Relaxed structures from a DFT study of an extra O atom in amorphous Ti37Al27C36

They can include metastable forms, forms that only their symmetry keeps from distorting, and reference structures, such as a clean host or a free molecule. Many lattices were held, and may come from another functional. Learned potentials proposed many of the starting structures, and made any amorphous part.

A cell of the glass with one added O atom (30 Al, 40 C, 1 O and 40 Ti atoms), relaxed in r2SCAN:
111
Lattice="11.2865 0.076 -0.1078 0.0751 11.1126 0.0638 -0.1044 0.0649 10.8659" pbc="T T T"
Ti 1.351 2.35 0.001
Ti 2.275 9.241 0.056
C 4.634 4.707 0.211
C 6.551 9.643 0.4
C 1.328 4.627 0.487
Ti 6.734 5.001 0.522
Ti 9.459 1.457 0.663
Ti 10.313 4.447 0.669
Al 4.058 6.448 0.738
C 10.12 10.614 0.683
Ti 6.514 0.529 0.778
Ti 10.786 8.565 0.975
Al 3.359 0.629 1.08
O 1.487 7.566 1.119
C 10.359 6.447 1.367
C 6.995 6.8 1.456
Al 2.905 3.728 1.633
Al 7.573 8.64 1.761
Ti 4.597 9.199 1.834
Ti 0.725 10.914 1.969
C 10.166 3.038 2.15
Ti 1.019 5.964 2.087
C 2.735 10.1 2.079
C 8.131 1.168 2.241
Al 8.014 3.224 2.273
Al 8.578 5.957 2.264
Ti 9.216 10.393 2.568
Al 0.822 2.618 2.717
C 4.193 6.315 2.658
Ti 5.169 4.532 2.842
C 11.093 9.268 2.892
Al 4.958 1.634 2.977
Ti 1.881 8.489 3.114
C 4.023 7.614 3.198
Ti 6.182 7.191 3.593
C 0.698 0.792 3.669
Ti 9.953 1.549 3.679
Al 10.613 7.518 3.771
Ti 10.087 4.367 3.894
Ti 2.793 11.127 4.045
C 8.937 6.347 4.119
C 1.258 6.584 4.059
Al 5.897 10.243 4.143
Ti 7.433 1.316 4.17
Al 3.16 3.055 4.363
C 8.59 3.042 4.599
Ti 3.502 5.959 4.582
C 9.048 10.796 4.572
C 5.758 5.481 4.696
Ti 11.216 10.136 4.741
Al 1.155 4.787 5.023
C 2.023 9.391 5.027
Ti 4.059 8.602 5.07
Ti 7.669 4.965 5.183
Al 0.82 1.794 5.346
C 6.26 8.456 5.259
Ti 8.396 8.855 5.294
C 2.713 1.525 5.736
C 4.503 10.495 5.693
C 10.523 8.274 5.788
Al 5.169 4.029 5.874
Ti 1.401 7.64 5.939
Ti 4.815 1.298 5.966
C 10.751 4.839 5.983
Al 9.676 6.478 5.999
Al 8.699 0.186 6.359
Ti 9.974 2.938 6.42
C 3.599 7.103 6.392
Ti 5.772 6.806 6.473
Al 7.241 2.61 6.792
C 7.895 6.304 6.843
Ti 2.666 10.522 6.757
Ti 6.124 9.739 6.939
C 2.941 1.508 7.163
Al 2.945 5.391 7.195
C 8.191 9.595 7.337
Al -0.057 0.449 7.423
Ti 10.171 9.199 7.719
Al 0.154 5.145 7.896
Al 1.42 2.75 7.988
Al 4.093 3.008 8.038
Al 7.672 7.779 8.198
Ti 8.238 4.929 8.358
C 5.721 8.264 8.366
Al 1.381 8.563 8.381
C 1.633 6.417 8.473
Ti 3.756 7.713 8.467
Al 9.045 1.329 8.596
Al 6.019 1.034 8.764
C 2.963 9.71 8.794
Al 5.324 5.224 9.014
Ti 2.837 0.706 9.2
Al 10.405 3.306 9.239
C 10.081 5.364 9.378
C 2.74 2.793 9.598
C 7.126 6.026 9.615
Ti 2.644 4.802 9.788
C 10.02 8.363 9.772
C 0.098 8.794 9.801
Ti 4.89 9.908 9.752
C 7.748 0.934 10.015
Al 11.223 10.933 9.975
Al 7.401 2.912 10.095
Ti 0.384 6.596 10.21
C 4.664 0.726 10.328
Ti 8.405 9.958 10.277
Ti 6.155 7.769 10.481
Ti 8.86 6.818 10.557
Ti 4.54 2.766 10.666
C 1.555 0.354 10.807
C 4.086 8.259 10.865

A cell of the glass with one added O atom (30 Al, 40 C, 1 O and 40 Ti atoms), relaxed in r2SCAN:
111
Lattice="11.2547 -0.2421 0.0529 -0.2423 11.3193 0.2202 0.0517 0.2274 10.7646" pbc="T T T"
Ti 7.399 -0.03 0.13
Ti 10.611 7.858 0.223
C 7.944 5.737 0.541
C 9.239 1.529 0.571
Al 4.374 4.325 0.565
C 9.389 5.972 0.566
Ti 8.711 3.768 0.746
Ti -0.02 2.41 0.77
Ti 9.896 10.73 0.755
Al 3.261 1.693 0.867
Al 11.059 4.949 0.998
Ti 5.804 8.603 1.049
C 8.804 8.942 1.083
Ti 6.174 2.171 1.191
Al 1.436 10.897 1.416
Al 3.064 8.738 1.618
C 5.835 10.502 1.776
Al 1.943 3.962 1.948
C 0.115 0.68 1.986
Ti 6.378 5.355 2.035
Al 1.503 6.765 2.067
Ti 8.543 7.083 2.107
C 6.598 0.353 2.218
C 7.529 3.343 2.349
C 9.634 9.034 2.253
C 6.66 7.6 2.693
Ti 8.811 1.349 2.903
Ti 7.528 9.73 2.855
Ti 4.101 10.923 2.9
C 10.941 1.316 3.07
Ti 4.275 3.041 3.061
C 6.371 3.373 3.195
Al 3.722 5.668 3.15
Ti 1.8 1.43 3.382
Al 10.812 7.799 3.425
Al 4.877 8.009 3.5
Al 11.047 5.133 3.697
Ti 10.272 10.467 3.722
C 9.402 6.388 3.883
C 4.018 1.188 4.002
Ti 8.506 4.243 3.967
Al 1.63 9.908 4.129
Ti 6.388 1.286 4.2
C 8.287 10.829 4.471
C 3.245 0.128 4.603
Ti 7.147 6.895 4.642
C 3.914 4.301 4.685
C 8.621 2.294 4.844
Ti 10.786 2.328 4.872
Al 1.98 4.291 4.882
Ti 5.927 4.304 5.085
C 1.588 2.373 5.252
C 8.714 9.746 5.321
Al 1.648 7.248 5.395
C 5.332 8.116 5.387
Ti 6.537 9.801 5.57
Ti 3.591 2.259 5.73
C 7.779 5.098 5.708
Ti 3.778 9.567 5.71
Ti 4.289 6.357 5.801
Al 9.422 6.393 5.89
Al 10.644 9 5.857
C 6.132 0.27 6.146
Ti 1.508 0.417 6.091
Ti 8.75 0.579 6.143
Al 11.159 4.735 6.397
C 6.276 7.738 6.412
Al 6.206 2.184 6.715
C 10.639 1.331 6.766
Ti 8.647 3.528 6.788
O 5.209 4.991 6.954
Al 1.53 9.34 7.119
C 5.141 10.495 7.067
Ti 1.082 2.786 7.341
Ti 8.402 8.615 7.258
Ti 6.885 5.928 7.361
C 2.886 1.452 7.575
Al 2.048 5.351 7.571
C 0.102 0.902 7.708
C 7.894 1.809 7.726
Ti -0.014 7.404 7.834
Al 3.092 7.586 7.992
Al 3.412 10.918 8.027
C 8.534 10.438 8.266
Ti 5.619 8.554 8.362
C 7.902 4.618 8.527
Ti 6.554 11.304 8.464
Al 4.47 4.909 8.595
C 7.349 7.481 8.782
Ti 10.627 10.083 8.764
Al 4.24 2.182 8.896
Ti 9.68 1.731 9.065
C 9.028 4.021 9.081
Al 10.986 4.354 9.096
C 9.905 8.145 9.065
Ti 6.977 2.789 9.212
Ti 1.59 0.947 9.256
Ti 8.977 6.281 9.3
C 0.492 2.788 9.485
C 8.803 11.026 9.558
C 5.711 1.271 9.936
Ti 8.086 9.086 9.934
Al 1.968 9.404 9.887
Al 2.171 3.822 9.957
Al 1.541 6.572 10.025
C 6.13 9.858 9.984
Al 6.407 6.238 10.093
Al 4.026 7.241 10.544
C 0.401 10.445 10.575
Ti 4.398 10.952 10.704
C 8.079 2.176 10.774
